[PBEsol on HSE06 geometries] m-HfO2, hafnium-site yttrium complexed with hafnium-site niobium, charge -1, spin 1/2, about C1 symmetry, nucleus: Nb with 7 O at 2.00 to 2.26 Å, part of the defect and with the most spin (remark: transition-metal guests' couplings missed their lab check; the orbital term is left out, and may be large): anisotropic hyperfine constant b of ⁹³Nb (A∥ = a + 2b) = -88.4 MHz